CuGe64 in #166, O_i | r²SCAN | partial atomic volume of a single added O atom: 10.3 Å^3 | change in total magnetization of the cell upon insertion of one O atom: 0.00 μ_B
orthorhombic distrontium silicide | HSE | computed minimum direct band gap: 0.79 eV